Crystal & System & Theory & Remark & Result \\
\hline
reaction SiCl2OCH(CH2N(CH3)2)(CH3)* → dmap* + SiCl2* on Ni/Si-terminated NiSi(010) (axes b < a < c) & dmap: 1-dimethylamino-2-propoxide & optB88-vdW//rev-vdW-DF2 & the same calculation in rev-vdW-DF2 missed its lab check; the surface itself rearranges & activation energy from the adsorbed reactant 0.51 eV \\
α-cristobalite SiO2(101) surface with a single-silanol density of 4.9 nm⁻² & reaction O-Si(nPr)Cl2* + H2O → O-Si(nPr)Cl(OH)* + HCl (co-reactant's ligand exchange; following O-H* + Si(nPr)Cl3 → O-Si(nPr)Cl2* + HCl; the grafted Si is bonded to one O of the surface), slab model with a 1.63 nm² lateral cell & transition-state theory on ωB97M-V//r2SCAN+rVV10 with a CCSD(T) cluster correction & r2SCAN+rVV10 missed its lab check on barriers & base-10 logarithm of the rate constant (s⁻¹) at 300 °C, with the adsorbed state as the initial state 5.9; base-10 logarithm of the rate constant (s⁻¹) at 400 °C, with the adsorbed state as the initial state 6.8 \\
bare tungsten(110) versus amorphous SiO2, OH coverage 4.1 nm⁻² & initial uptake of methoxo(methyl)bis(methylcyclopentadienyl)hafnium after the inhibitor aniline (100 Pa; a full layer wherever it stays), precursor pressure of 10 Pa & transition-state theory on rev-vdW-DF2//r2SCAN+rVV10 (no better than guessing on published processes) & this method missed its lab check on sticking probabilities; first steps on ideal surfaces, not a film's selectivity; one patch of a glass that a learned potential made; the reference surface relaxed to a lower form; the slab has a lower form; this approach missed its lab check on selectivity; uptake on W(110) may be too high & log10 of the ratio of the uptake rate on W(110) to that on SiO2 at 150 °C -4.5; log10 of the ratio of the uptake rate on W(110) to that on SiO2 at 250 °C -4.3; log10 of the ratio of the uptake rate on W(110) to that on SiO2 at 350 °C -3.7 \\
bare Si(001)-(2×1) surface, biaxial strain +3.0% & reaction Ga (adatom) + Si (top layer) → Ga (top layer) + Si (adatom) (an adatom's exchange into the top layer), slab model with a 2.51 nm² lateral cell & RPBE//r2SCAN+rVV10 & not checked against measurements; a bare dimer is flat rather than buckled in some state; on this stretched face a flat dimer may be lower & reaction energy ΔE 0.31 eV \\